P63/mmc Zr(10-10) on Pnma YCrO3(110); r²SCAN+rVV10; minimum atom–atom distance between film and substrate 2.08 angstrom; interface dipole (ID) 0.308 eV
I4/mcm V5Si3(110) on I-42m Ag2BaGeS4(001), fit 2; r²SCAN+rVV10; minimum atom–atom distance between film and substrate 2.29 angstrom; interface dipole (ID) -0.114 eV
Pm-3m TmTl(110) on R-3m SnSb2Te4(0001); r²SCAN+rVV10; minimum atom–atom distance between film and substrate 2.94 angstrom; interface dipole (ID) -0.476 eV
Cmcm TaB(010) on P63mc GaN(10-10); r²SCAN+rVV10; minimum atom–atom distance between film and substrate 2.09 angstrom; interface dipole (ID) 0.136 eV
P4/mmm NbIr(100) on P-3m1 La2O3(0001), fit 3; r²SCAN+rVV10; minimum atom–atom distance between film and substrate 2.10 angstrom; interface dipole (ID) 2.07 eV
fcc Cu (100)/monoclinic Sb2AsS2 (20-1) interface; r²SCAN+rVV10; minimum atom–atom distance between film and substrate 2.45 angstrom; interface dipole (ID) 0.320 eV
Fm-3m TiN(100) on P4/nmm BiOF(001); r²SCAN+rVV10; minimum atom–atom distance between film and substrate 2.13 angstrom; interface dipole (ID) -0.288 eV
Pnnm PtGe2(010) on Pnma GeSe(100); r²SCAN+rVV10; minimum atom–atom distance between film and substrate 2.55 angstrom; interface dipole (ID) 0.429 eV
rhombohedral ScCl3 (0001)/cubic Si (111) interface; r²SCAN+rVV10; minimum atom–atom distance between film and substrate 2.96 angstrom
hexagonal Ta2GaC (0001)/tetragonal WO3 (001) interface; r²SCAN+rVV10; minimum atom–atom distance between film and substrate 1.98 angstrom; interface dipole (ID) -0.829 eV
tetragonal TaO2 (100)/λ-LaBO3 (011) interface, lattice match 2; r²SCAN+rVV10; minimum atom–atom distance between film and substrate 2.60 angstrom; interface dipole (ID) 0.359 eV
fcc Pt (111)/trigonal SrZn2As2 (0001) interface; r²SCAN+rVV10; minimum atom–atom distance between film and substrate 2.45 angstrom; interface dipole (ID) 1.61 eV